DFT results

formula & system & method & remark & isotropic ¹²¹Sb hyperfine coupling constant [MHz] & axial component (A∥ − A_iso)/2 of the antimony-121 hyperfine tensor [MHz] \\
\hline
Si (silicon) & substitutional antimony next to substitutional tellurium, charge 0, spin 1/2, about C3v symmetry, nucleus: Sb with 3 Si at 2.54 Å and 1 Te at 3.25 Å, part of the defect, 4.05 Å from the atom with the most spin & hybrid DFT (HSE06) & the cell is far too small for this state; rough, as it's sensitive to the k-mesh; the isotropic part lacks core polarization & -14.6 & 1.83 \\
cubic diamond (carbon) & substitutional antimony, charge 0, spin 1/2, about C3v symmetry, nucleus: Sb with 7 C at 1.87 to 2.58 Å, part of the defect and with the most spin & r²SCAN on HSE06 geometries & the cell is far too small for this state; the isotropic part lacks core polarization; in a test radical the isotropic part was over 25% off the all-electron value & 72.2 & 45.0 \\